DFT results

| Formula | System | Theory | Remark | Total spin population on the Au atoms [electrons] | Total spin population on the Hf atoms [electrons] | Total spin population on the O atoms [electrons] |
|---|---|---|---|---|---|---|
| baddeleyite-type HfO2 | interstitial Au, charge 0, spin 1/2, about C1 symmetry | PBEsol on HSE06 geometries | this charge is never the stable one | 0.27 | 0.18 | 0.56 |